First-principles data

formula & symmetry & case & functional & result \\
\hline
B1 N1 & - & (110) surface slab, thickness t ≈ 9 Å & MS2 & electron affinity 4.06 eV \\
ZrTi3O8 & Pm & - & DFT-PBEsol & unit-cell edge length a 6.040 Å; lattice constant b 3.791 Å; lattice constant c 9.185 Å \\
orthorhombic ordered In0.4Al0.6P0.8As0.2 & Imm2, #44 & - & PET-OMat-S (machine-learned potential) & cell volume per atom 23.4 Å³ per atom \\
monoclinic Se4 Sn1 Ta1 & P2/m, #10 & two-dimensional (2D) nanosheet, 2L & vdW-DF-C09 & density of states within about 0.2 eV of the Fermi energy 0.412 states/eV per atom \\